Computed values

crystal; case; theory; remark; isotropic component of the ⁹¹Zr hyperfine tensor [MHz]
m-ZrO2; complex of a substitutional F impurity at the O site and a substitutional C impurity at the O site, charge 0, spin 1/2, on the O site with 4 Zr at a mean 2.21 Å and the O site with 3 Zr at a mean 2.09 Å, about C1 symmetry, nucleus: Zr with 6 O at 2.07 to 2.33 Å and 1 C at 2.20 Å, 2.2 Å from the atom with the most spin; r2SCAN on HSE06 geometries; "this charge is never the stable one; the isotropic part is numerically unsure by about 3 MHz; the isotropic part lacks core polarization; in a test radical the isotropic part was over 25% off the all-electron value"; -4.12